Computed values

compound; space group; system; theory; remark; result
Fe₈Co₂GaSn; I4/mmm, #139; -; PET-OMat-S (machine-learned potential); -; cell volume per atom 12.3 Å³/atom
SnPtS2Te2; P2/m; -; rVV10; doubtful: it relaxed to a cell whose proportions differ from the given one's by over 8%; "density of states N(E) averaged over approximately EF ± 0.2 eV 0.236 states/eV per atom; G_VRH 19.86 GPa; Hill-averaged Young's modulus 51.02 GPa; νH 0.284; longitudinal wave velocity of the polycrystalline aggregate 3.126 km s⁻¹; polycrystalline transverse sound velocity 1.716 km s⁻¹"
AlGeS2; R-3m; -; HISS; -; theoretical VBM–CBM gap 0.00 eV
InGaAlP₃; Imm2, #44; -; MS2; doubtful: it includes the strain energy of another functional's geometry; E_f -0.46 eV/atom
CaCdO₂; Pnma, #62; -; r²SCAN+D4; -; static εr 17.7
BeCd₄S₅; I4̄, #82; -; optB88-vdW; -; theoretical VBM–CBM gap 1.41 eV
Bi₂O₂Te (bismuth oxytelluride); I4/mmm, #139; +1.6% biaxial strain parallel to (110); MACE-MPA-0 (machine-learned potential); -; "E_strain 4.987 meV/atom; average in-plane stress (tensile positive) 2.342 GPa"
K₃H₂F; Immm, #71; external pressure of 1.5 GPa; r²SCAN+D3(BJ); -; cell volume per atom 19.2 Å³/atom